Simulation summary

| compound | symmetry | method | remark | energy of mixing from Mg3In2Ga3 and Mg3Tl2Ga3 in the Immm structure [meV/atom] |
|---|---|---|---|---|
| monoclinic Mg6Tl3InGa6 | C2, #5 | r²SCAN | doubtful: it includes the strain energy of another functional's geometry | 3.217 |